Simulation summary

Al<sub>2</sub>Ga<sub>5</sub>In<sub>3</sub>P<sub>6</sub>As<sub>4</sub> (C2, #5) by SG4 → harmonic average of the effective mass of holes over crystal directions 0.171 m₀, energy of mixing ΔE<sub>mix</sub> (reference states: In<sub>4</sub>AlP<sub>3</sub>As<sub>2</sub> and Ga<sub>4</sub>AlP<sub>3</sub>As<sub>2</sub>, both in space group I-4m2) 13.16 meV atom⁻¹
In<sub>4</sub>HgP<sub>4</sub>S (R3m, #160), Ge<sub>In</sub> (site 2 of 4), 1 in 16 by LDA (remark: doubtful: it includes the strain energy of another functional's geometry) → substitutional energy 0.95 eV
Mg2MnCl6 (C2/m), sheet, 2 layers by HSE06 → harmonic average of the effective mass of holes over crystal directions 1.154 m₀, largest on-site spin moment 4.607 Bohr magnetons
Co2AuCu3Sn6 (P312), (11-20) surface, 3.5 Å film by r2SCAN → workfunction 4.63 eV
(001) WNb surface (P4/nmm, #129), 6.5 Å film by LDA → DOS near E<sub>F</sub> (about ±0.2 eV) 1.773 states/eV per atom
(10-10) SnIrNp surface (P-62m, #189), 19.0 Å film by optPBE-vdW → workfunction 3.53 eV
hcp Co, Be<sub>Co</sub>, 1 in 36 by PBEsol+DMFT → largest lasting magnetic moment of any d shell in the paramagnetic regime 0.679 Bohr magnetons, largest instantaneous d-shell moment m<sub>inst</sub> 1.598 Bohr magnetons
Tl<sub>2</sub>Se<sub>5</sub>, (010) slab, about 12 Å thick by PBEsol → valence band maximum below the vacuum level 4.67 eV
Ti2IrCo2PtAl2 (P-4m2) by rev-vdW-DF2 (remark: doubtful: it includes the strain energy of another functional's geometry) → E<sub>f</sub> -0.80 eV per atom
Cr<sub>2</sub>W<sub>3</sub>V<sub>3</sub> (Immm, #71) by PET-OMat-S (machine-learned potential) → lowest optical phonon frequency at Γ (imaginary shown as negative) 124.5 cm^-1
Ba9Ga4 (I4/m) by MACE-MPA-0 (machine-learned potential) → atomic volume 42.6 Å3/atom
(001) MgCaF<sub>4</sub> surface (C2/c, #15), 7.8 Å film by GAM → calculated E<sub>gap</sub> 6.06 eV
(010) Ga<sub>4</sub>Ir<sub>2</sub>Sr<sub>3</sub> surface (C2/m, #12), 8.9 Å film by PBEsol → average distance from each atom to its closest neighbor 2.655 Å, geometric slab thickness excluding atomic radii 7.060 Å, minimum interatomic distance 2.376 Å
Zn<sub>7</sub>MgS<sub>7</sub>Te (P1, #1), neutral V<sub>S</sub> (site 5 of 7), 32-atom cell by r2SCAN → calculated width of the largest electronic gap close to E<sub>F</sub> 1.865 eV, calculated HOMO-LUMO gap 1.865 eV
RhTi<sub>3</sub>Hf<sub>2</sub> (R-3m, #166), neutral V<sub>Hf</sub>, 24-atom cell by HSE06 → DOS near E<sub>F</sub> (about ±0.4 eV) 0.924 states/eV per atom
VFePt2 (Pmmn) by PBEsol (remark: doubtful) → DOS near E<sub>F</sub> (about ±0.2 eV) 0.606 states/eV per atom, spin polarization ratio near the Fermi energy -20.32 %, largest on-site spin moment 2.476 Bohr magnetons
Zn<sub>5</sub>HgCd<sub>2</sub>S<sub>8</sub> (Cm, #8) by HSE06 (remark: doubtful: it includes the strain energy of another functional's geometry) → E<sub>f</sub> -0.81 eV per atom
(100) RuNiBaGe<sub>2</sub> surface (I-4m2, #119), 8.1 Å film by r2SCAN → specific surface energy 1.14 J m⁻²
(001) InCa<sub>3</sub>N<sub>3</sub> surface (Cmcm, #63), 7.5 Å film by HSE06 → electron affinity (EA) 2.86 eV
(010) V<sub>2</sub>Se<sub>3</sub> surface (P-1, #2), 13.2 Å film by r2SCAN (remark: not the ground state) → electron affinity (EA) 5.09 eV
Zn<sub>3</sub>Au<sub>4</sub>Ti (P4/mmm, #123), Cd<sub>Au</sub>, 1 in 16 by PET-OMat-S (machine-learned potential) → substitutional energy 0.50 eV
(10-10) Bi<sub>2</sub>Ca<sub>3</sub>Sb surface (P6<sub>3</sub>/mcm, #193), 7.2 Å film by r2SCAN+SOC → workfunction 3.39 eV
Si5C3 (I-42m), neutral Si interstitial, 32-atom cell by PBEsol → calculated HOMO-LUMO gap 0.000 eV
Sc4BiS3 (Pmmm) by HSE06 (remark: doubtful: it includes the strain energy of another functional's geometry) → E<sub>f</sub> -1.60 eV per atom